We ran r2SCAN+rVV10 on C6H10Br2HgN2S4 (P-1) and found that its mean Bader effective charge Q_B of N is -1.29 e, its mean Bader effective charge Q_B of H is 0.16 e, its mean Bader effective charge Q_B of Hg is 0.61 e, its mean Bader effective charge Q_B of C is 0.15 e, its mean Bader effective charge Q_B of S is 0.15 e and its mean Bader effective charge Q_B of Br is -0.57 e.